Calculated properties

When SrIrCuZn in R3m is calculated with r2SCAN meta-GGA, the lattice parameter a is 4.321 Å, the c-axis lattice parameter is 15.75 Å, the ρ_calc is 7.995 g cm⁻³, the mean nearest-neighbour distance is 2.608 Å and the shortest interatomic contact is 2.502 Å.
We ran GGA-PBEsol on the (010) surface of carborundum in Cm (7.4 Å thick film) and found that its electronic density of states near the Fermi level (within about 0.2 eV) is 0.364 states/eV per atom.
We ran BLYP on Hf5Ti2C7 in P-1 and found that its electronic density of states near the Fermi level (within about 0.4 eV) is 0.153 states/eV per atom.
When a Mn_Ni center (site 3 of 3) in La2Ni3P4 in P-4m2 (1-in-12 replacement) is calculated with r2SCAN meta-GGA, the ΔE_sub is 0.80 eV.